Q: What does DFT (PBEsol) give for substitutional Mn on the Mo site (4-fold site) in beta′-molybdic oxide in P2₁/c, #14 (1 out of 8) (remark: doubtful)?
A: The energy of substitution is 4.19 eV.

Task: estimate the rVV10 result for substitutional Sb on the Te site (3-fold site) in Sn₂Ge₂Se₃Te in Pm, #6 (1 out of 4).
Answer: energy of substitution 1.02 eV

Q: What does optB88-vdW give for a neutral Se interstitial in Ni₃InSnSe₂ in R3̄m, #166 (28-site supercell)?
A: The DOS within ~0.4 eV of E_F is 0.471 states/eV per atom.

Task: estimate the DFT (r2SCAN) result for the (100) surface of NaCoF3 in Pnma (8.4 Å film) (remark: not the ground state).
Answer: CBM depth below vacuum 3.86 eV

Task: estimate the AM05 result for blue gold (AuIn₂).
Answer: DOS within ~0.4 eV of E_F 0.341 states/eV per atom

Q: What does hybrid DFT (HSE06) give for substitutional Bi on the Zn site in melilite-type Ca₂ZnSi₂O₇ (1 out of 4) (remark: doubtful: it includes the strain energy of another functional's geometry)?
A: The energy of substitution is 4.24 eV.

Task: estimate the r2SCAN+D3(BJ) result for a sheet of Nb2Mo2O11 in R-3m (2 layers).
Answer: VBM depth below vacuum 9.07 eV

Task: estimate the r2SCAN+SOC result for a (100) slab of Zr₃SiO in Cmcm, #63 (3.5 Å thick film).
Answer: E_vac − E_F 3.33 eV

Q: What does EAM (force field) give for Fe₅Pt₃Pd₂ in P4/mmm, #123 (remark: without LO-TO splitting)?
A: The maximum zone-center phonon frequency (no LO-TO splitting) is 239 cm-1.

Task: estimate the HSE12 result for CsVI₃ in P6₃/mmc, #194 (remark: not the ground state).
Answer: magnetic moment 0.60 Bohr magnetons per atom

Task: estimate the DFT (PBEsol) result for KRuS₃ in R3̄m, #166.
Answer: C44 7.77 GPa, VRH Poisson's ratio 0.303, longitudinal wave velocity of the polycrystalline aggregate 3.812 km s⁻¹, polycrystalline transverse sound velocity 2.027 km s⁻¹ and θ_D from elastic constants 240.1 K

Task: estimate the hybrid DFT (HSE06) result for NiCu₂Sn₄ in R3̄m, #166.
Answer: DOS within ~0.4 eV of E_F 0.320 states/eV per atom